{"compound": "tetragonal TaRu₂Co", "space_group": "P4/mmm", "method": "r2SCAN", "bulk resistivity × MFP, basal plane [10⁻¹⁶ Ω m²]": 5.843, "c-axis resistivity scaling figure of merit (ρ0λ) [10⁻¹⁶ Ω m²]": 6.091}
{"compound": "orthorhombic CsNa₂Bi", "space_group": "Pmmn", "system": "-0.5% strain applied along the [010] axis", "method": "MACE-MPA-0 (machine-learned potential)", "remark": "without LO-TO splitting", "highest optical phonon frequency at Γ [cm⁻¹]": 170}